Simulation summary

DFT-r2SCAN run on CuGdAs2 (space group P4/nmm) finished: net magnetic moment μ = 0.00 Bohr magnetons per atom
DFT-r2SCAN run on Hf3SnO8 (space group P1) finished: net magnetic moment μ = 0.00 Bohr magnetons per atom
DFT-r2SCAN run on Ga4Ti2Sc (space group I4/mmm) finished: net magnetic moment μ = 0.00 Bohr magnetons per atom
DFT-r2SCAN run on CsCl-type FeTi finished: net magnetic moment μ = 0.00 Bohr magnetons per atom
DFT-r2SCAN run on Sn2CuCoSc2 (space group P3m1) finished: net magnetic moment μ = 0.00 Bohr magnetons per atom
DFT-r2SCAN run on Zr3AlN (space group Cmcm) finished: net magnetic moment μ = 0.00 Bohr magnetons per atom
DFT-r2SCAN run on Pd2PrAs2 (space group I4/mmm) (remark: 4f moments left out) finished: net magnetic moment μ = 0.00 Bohr magnetons per atom
DFT-r2SCAN run on Ga2Sr3O6 (space group I4/mmm) finished: net magnetic moment μ = 0.00 Bohr magnetons per atom
DFT-r2SCAN run on Hf2BN (space group Cmcm) finished: net magnetic moment μ = 0.00 Bohr magnetons per atom
DFT-r2SCAN run on C49 ZrSi2 finished: net magnetic moment μ = 0.00 Bohr magnetons per atom
DFT-r2SCAN run on GaNi16La2 (space group R3m) finished: net magnetic moment μ = 0.36 Bohr magnetons per atom
DFT-r2SCAN run on Y2Ga7 (space group C2/m) finished: net magnetic moment μ = 0.00 Bohr magnetons per atom
r²SCAN+rVV10 run on ordered In0.875Ga0.125P (space group F-43m) finished: net magnetic moment μ = 0.00 Bohr magnetons per atom
r²SCAN+D4 run on ordered Bi2Se1.5S1.5 (space group R3m) finished: net magnetic moment μ = 0.00 Bohr magnetons per atom
r²SCAN+rVV10 run on In3AsP2 (space group Cc) finished: net magnetic moment μ = 0.00 Bohr magnetons per atom
r²SCAN+rVV10 run on Ag2GeTe3 (space group Imm2) finished: net magnetic moment μ = 0.00 Bohr magnetons per atom
DFT-r2SCAN run on IrBa2O4 (space group I4/mmm) (remark: the magnetic order is undecided) finished: net magnetic moment μ = 0.12 Bohr magnetons per atom
DFT-r2SCAN run on CdGa2O4 (space group Pnma) finished: net magnetic moment μ = 0.00 Bohr magnetons per atom
r²SCAN+rVV10 run on Ge2Te3 (space group P-31m) finished: net magnetic moment μ = 0.00 Bohr magnetons per atom
DFT-PBEsol run on B1 ZrN finished: net magnetic moment μ = 0.00 Bohr magnetons per atom
DFT-r2SCAN run on Al4Fe3Mn2 (space group P-3m1) finished: net magnetic moment μ = 1.49 Bohr magnetons per atom
DFT-r2SCAN run on SnPdSc (space group P-62c) finished: net magnetic moment μ = 0.00 Bohr magnetons per atom
DFT-r2SCAN run on double perovskite YBa2SbO6 finished: net magnetic moment μ = 0.00 Bohr magnetons per atom
r²SCAN+rVV10 run on Sr3(AsO4)2 (space group R-3m) finished: net magnetic moment μ = 0.00 Bohr magnetons per atom
DFT-r2SCAN run on Ir3Fe5 (space group Cmmm) finished: net magnetic moment μ = 2.31 Bohr magnetons per atom
DFT-r2SCAN run on KAuGa (space group P213) finished: net magnetic moment μ = 0.00 Bohr magnetons per atom
DFT-PBEsol run on Ni2SrAs2 (space group I4/mmm) finished: net magnetic moment μ = 0.00 Bohr magnetons per atom
DFT-r2SCAN run on GaZr3C (space group Pm-3m) finished: net magnetic moment μ = 0.00 Bohr magnetons per atom
r²SCAN+rVV10 run on CdSe2O5 (space group C2/c) finished: net magnetic moment μ = 0.00 Bohr magnetons per atom
r²SCAN+rVV10 run on Ca2(CO3)F2 (space group Pbcn) finished: net magnetic moment μ = 0.00 Bohr magnetons per atom
DFT-r2SCAN run on DyCu2Al5 (space group Immm) (remark: 4f moments left out) finished: net magnetic moment μ = 0.00 Bohr magnetons per atom
DFT-r2SCAN run on Ba2CuO2Se (space group C2/m) finished: net magnetic moment μ = 0.00 Bohr magnetons per atom